* Be2ClLuN2 (P-6m2): DFT (PBE) (remark: doubtful) mh* (harmonic average over directions) 1.118 mₑ
* S8Se2Sn4Zr (P3m1), under biaxial strain of +1.5% in the (0001) plane: r2SCAN+rVV10 mh* (harmonic average over directions) 0.715 mₑ
* Pb5SSe4 (Immm), +2.4% uniaxial deformation along [001]: DFT (PBE) mh* (harmonic average over directions) 0.141 mₑ, ΔE vs. the undeformed cell 2.873 meV atom⁻¹, applied uniaxial stress (σ > 0 for tension) 1.315 GPa
* barium indium niobate (Ba2InNbO6) (P4/mmm), under biaxial strain of +2% in the (001) plane: DFT (r2SCAN) mh* (harmonic average over directions) 0.672 mₑ
* MgZn2O3 (magnesium zinc oxide) (P3m1), biaxially strained by +3% in the (0001) plane, cell otherwise fixed: DFT (PBE) mh* (harmonic average over directions) 0.793 mₑ, ΔE vs. the undeformed cell 18.46 meV atom⁻¹, average in-plane stress (tensile positive) 7.718 GPa
* Na2HgO2 (I4/mmm), +2.4% biaxial strain in the (001) plane: WC (remark: doubtful) mh* (harmonic average over directions) 1.847 mₑ
* Pb2ScTaS6 (lead scandium tantalum sulfide) (Pmma): DFT (LDA) mh* (harmonic average over directions) 0.843 mₑ
* CdZn3O4 (cadmium zinc oxide) (Cm), under an applied pressure of 12 GPa: PBE+D3(BJ) mh* (harmonic average over directions) 0.281 mₑ
* Hf2TiO6 (hafnium titanium oxide) (P-3m1): DFT (PBE) mh* (harmonic average over directions) 0.728 mₑ
* CGeSZn (Pmm2): DFT (PBEsol) (remark: doubtful: the gap is so narrow that the bands may be inverted) mh* (harmonic average over directions) 0.569 mₑ
* ScCu3Se3 (scandium copper selenide) (R-3), biaxially strained by +3% in the (0001) plane, cell otherwise fixed: DFT (PBEsol) mh* (harmonic average over directions) 0.265 mₑ, ΔE vs. the undeformed cell 15.71 meV atom⁻¹, average in-plane stress (tensile positive) 4.487 GPa
* ReLi2Cl6 (rhenium lithium chloride) (R-3): rSCAN (remark: not the ground state) mh* (harmonic average over directions) 2.050 mₑ, largest atomic spin magnetic moment 2.438 μ_B
* moly disulfide (MoS2), free-standing 2D crystal, uniaxial ε = +1% along the shortest lattice translation: DFT (PBEsol) mh* (harmonic average over directions) 2.796 mₑ
* Na2ZnHfO4 (C2/m): DFT (LDA) (remark: doubtful) mh* (harmonic average over directions) 1.262 mₑ
* SSe3Sn2 (P3m1): PBE+D3(BJ) mh* (harmonic average over directions) 0.696 mₑ
* InScAlN3 (indium scandium aluminum nitride) (P21): RPBE mh* (harmonic average over directions) 1.820 mₑ